crystal & symmetry & system & method & remark & surface energy [J/m²] \\
\hline
Ag9Cu & Pmmm & (110) surface, 6.9 Å film & LDA & doubtful: it includes the strain energy of another functional's geometry & 1.33 \\
SrPdGa2 & R-3m, No. 166 & (10-10) slab, 9.9 Å film & PBEsol & - & 1.06 \\
Y3AgZn2 & P4/mmm & (110) surface, 10.0 Å film & r2SCAN+SOC & - & 1.14 \\
BaGdO3 & R-3c, No. 167 & (10-10) slab, 5.3 Å film & r2SCAN & - & 0.97 \\
Sc3SeS2 & Immm & (001) surface, 11.1 Å film & LDA & doubtful: it includes the strain energy of another functional's geometry & 1.45 \\
RuRh3 & I4/mmm, No. 139 & (100) slab, 7.5 Å film & r2SCAN+rVV10 & doubtful: it includes the strain energy of another functional's geometry & 3.21 \\
SrPtZn & P-6m2, No. 187 & (11-20) slab, 6.5 Å film & HSE06 & doubtful: it includes the strain energy of another functional's geometry & 0.85 \\
BaPdAlSi2 & I-4m2 & (100) surface, 4.3 Å film & r2SCAN+rVV10 & doubtful: it includes the strain energy of another functional's geometry & 1.00 \\
MgTiO3 & P-1, No. 2 & (010) slab, 9.7 Å film & PBEsol & - & 1.07 \\
TaMoAs2 & P-3m1, No. 164 & (10-10) slab, 11.5 Å film & HSE06 & doubtful: it includes the strain energy of another functional's geometry & 1.53 \\
ScNbCo2Sb2 & Pmn21, No. 31 & (110) slab, 11.3 Å film & r2SCAN & - & 2.05 \\
Nb2W4Mo3 & P-3m1 & (10-10) surface, 7.8 Å film & r2SCAN & - & 3.33 \\
Ag2In & Pnma & (010) surface, 8.4 Å film & r2SCAN & - & 0.82 \\
CdHfF6 & Fm-3m, No. 225 & (001) slab, 4.2 Å film & HSE06 & - & 0.34 \\
Pt2Ag5 & C2/m & (100) surface, 8.9 Å film & r2SCAN+rVV10 & doubtful: it includes the strain energy of another functional's geometry & 1.91 \\
MoCr2 & P63/mmc, No. 194 & (10-10) slab, 8.2 Å film & TM & doubtful: it includes the strain energy of another functional's geometry & 3.53 \\
Mg3Sc3Pd2Au & P-62m, No. 189 & (10-10) slab, 6.2 Å film & HSE12 & doubtful: it includes the strain energy of another functional's geometry & 1.26 \\
Mg2InN & R-3m & (11-20) surface, 4.8 Å film & r2SCAN+D3(BJ)-ATM & - & 1.42 \\
MgCu2SiSSe3 & Cm, No. 8 & (010) slab, 4.0 Å film & PET-OMat-S+D3(BJ) (machine-learned potential) & - & 0.67 \\
YO2 & C2/m, No. 12 & (010) slab, 3.7 Å film & PBEsol & - & 1.26 \\
CuBiO3 & Pnma & (100) surface, 13.2 Å film & HISS & doubtful: it includes the strain energy of another functional's geometry & 0.51 \\
RhPtGe2 & Pmn21, No. 31 & (010) slab, 11.1 Å film & LDA & doubtful: it includes the strain energy of another functional's geometry & 2.27 \\
RuRh4Pt4 & I4/mmm, No. 139 & (100) slab, 16.3 Å film & HSE06 & doubtful: it includes the strain energy of another functional's geometry & 2.29 \\
Ba2Ca2SbBiS & I4mm, No. 107 & (100) slab, 5.2 Å film & rev-vdW-DF2 & doubtful: it includes the strain energy of another functional's geometry & 0.55 \\